Computed values

the Σ13 (320)[001] symmetric tilt grain boundary in fcc Cu, pulled along its normal at 0 K with the lateral lattice held, 50-site bicrystal 3.6 Å across at its narrowest with boundaries 13 Å apart, 450 eV cutoff | r²SCAN (remark: not checked against measurements; usually a few % past an instability) | theoretical strength σ_th (maximum normal stress in tension): 15.6 GPa
titanium nitride (TiN) (#225), ordered substitutional alloy with O occupying 1/8 of the N sites, neutral Ti8N7O cell of symmetry Fm-3m, in tension along [100], other stresses relaxed | PBEsol (remark: not checked against measurements; earlier instabilities weren't tested; the pure host has one before its peak) | ideal strength in tension (first peak of the true stress vs. strain curve): 30.8 GPa | engineering tensile strain at peak stress: 12.5 % | change in ideal tensile strength relative to the pure host: -7.4 %